First-principles data

crystal & system & method & density of states N(E) averaged over approximately EF ± 0.2 eV [states/eV per atom] \\
\hline
Zr2PdH2 & (100)-oriented slab, thickness: approx. 8 Å & DFT (r2SCAN) & 0.813 \\